DFT results

| Crystal | Symmetry | Method | Remark | Magnetic moment [μ_B/atom] |
|---|---|---|---|---|
| rhombohedral MoSn3S8 | R-3m | HSE06 hybrid DFT | doubtful: a missing or small moment may come from starting with too little spin, or none | 0.00 |